Simulation summary

Task: estimate the r2SCAN+rVV10 result for Cr2Te2ICl in Pmm2.
Answer: resistivity–mean free path product along the worst axis 838 ×10⁻¹⁶ Ω m² and charge-current spin polarization Pj -1 %

Task: estimate the r2SCAN result for V4Zn5 in I4/mmm.
Answer: resistivity–mean free path product along the worst axis 23.5 ×10⁻¹⁶ Ω m²